Calculated properties

We ran r²SCAN on WSnO₅ (Amm2, No. 38) (cell parameters taken from IrWO₅) and found that its frequency of the lowest Γ-point optical mode (negative values denote imaginary frequencies) is -189.2 1/cm.